First-principles data

Q: What does r²SCAN + spin-orbit coupling give for BaGa₂S₆Sn [C2/c]?
A: The spin splitting ΔEVB is 0.00 meV, the spin-splitting coefficient αVB is 0.00 eV Å, the spin-orbit-induced spin splitting in the conduction band is 0.00 meV and the CB spin-splitting coefficient α is 0.00 eV Å.

Q: What does r²SCAN + spin-orbit coupling give for NaBeAs [P63/mmc]?
A: The spin splitting ΔEVB is 0.00 meV, the spin-splitting coefficient αVB is 0.00 eV Å, the spin-orbit-induced spin splitting in the conduction band is 0.00 meV and the CB spin-splitting coefficient α is 0.00 eV Å.